DFT results

| Crystal | Space group | Functional | Calculated density [g/cm3] | E_hull (compound itself excluded from the hull) [meV/atom] | Crystal binding energy relative to isolated atoms [eV atom⁻¹] | Electronic density of states at the Fermi level N(EF) [per eV per atom] |
|---|---|---|---|---|---|---|
| Os7Ru2Ti6Ge5 | R3m | r2SCAN | 12.81 | 83 | 6.34 | 0.15 |
| VLa2KS5 | I4/mcm | PBE | 3.96 | 95 | 4.99 | 0.42 |